First-principles data

| Crystal | Symmetry | System | Theory | Remark | Result |
|---|---|---|---|---|---|
| Ag₃AuS₂ | Ibam | (010) surface plane, 19.0 Å film | DFT-r2SCAN | - | EA 3.55 eV |
| Zr₄InSiC₂ | P-6m2 | - | DFT-PBEsol | - | density of states within about 0.2 eV of the Fermi energy 0.362 states/eV per atom; arithmetic mean of the Voigt and Reuss shear moduli 93.85 GPa; E_Hill 231.0 GPa; C11 266.9 GPa; C12 75.65 GPa; C13 86.72 GPa |
| Sc₂HfPd₃Ge₃ | Amm2 | neutral Ge-on-Sc antisite, 36-atom cell, from the pure elements | r2SCAN+SOC | doubtful: it includes the strain energy of another functional's geometry | formation enthalpy 3.58 eV |
| In₇PAs₄Sb₂ | P1 | neutral P-on-As antisite (site 4 of 4), 28-atom cell | DFT-r2SCAN | - | mean outward relaxation of the nearest neighbours around the defect -0.062 Å; largest displacement of a host atom 0.073 Å |
| Mn2IrN | P-6m2 | Zn substituting for Mn, 1 in 18 | PBEsol+DMFT | - | largest long-lived d-shell local moment in the paramagnetic state 3.197 μ_B; largest instantaneous d-shell magnetic moment 3.493 μ_B |
| TiPdIn | P-62m | - | PBEsol+DMFT | - | largest long-lived d-shell local moment in the paramagnetic state 0.416 μ_B; largest instantaneous d-shell magnetic moment 1.687 μ_B; quasiparticle mass renormalisation 1.463 |
| VNi₂Ga | P4/mmm | (110) surface plane, 5.6 Å film | DFT-PBEsol | - | surface energy 2.03 J m-2 |
| Fe₇Ni₂ | P-3m1 | Al substituting for Ni, 1 in 8 | DFT-PBEsol | - | lattice parameter along the a axis 3.986 Å; c lattice constant 7.288 Å; average of the 8 shortest interatomic distances from the doping site 2.476 Å; volume change per atom 0.197 % |
| FePt₂ | I4₁/amd | (001) surface plane, 11.5 Å film | MEAM (force field) | - | surface energy 2.69 J m-2 |
| Ti2TaNbO8 | Cm | Cl substituting for O (site 1 of 8), 1 in 32 | DFT-HSE06 | doubtful: the cell isn't fully relaxed | substitutional energy 2.86 eV |
| K2RuO2F4 | C2/m | Cl substituting for O, 1 in 8 | r2SCAN+rVV10 | - | net magnetic moment of the simulation cell (spin only) 3 μ_B |
| Hf₅Te₄ | I4/m | La substituting for Hf (13-fold site), 20% La | AM05 | - | density of states within about 0.4 eV of the Fermi energy 0.795 states/eV per atom |
| Ti₃Pd₄In₂ | P-3m1 | (10-10) surface plane, 7.7 Å film | DFT (LDA) | - | total magnetic moment per atom 0.10 μB per atom |
| Ca2LaIr | Pnma | (001) surface, 9.8 Å film | DFT-HSE06 | - | WF 2.67 eV |
| Ca₉Sn₃O₂ | P-3m1 | Mg substituting for Ca (14-fold site), 1 in 18 | PBEsol+D3(BJ) | - | calculated E_gap (HOMO-LUMO) 0.000 eV |
| ZrSnS2Se2 | C2/m | - | r2SCAN+D3(BJ) | doubtful: the gap is so narrow that the bands may be crossed or inverted | calculated bandgap energy 0.10 eV |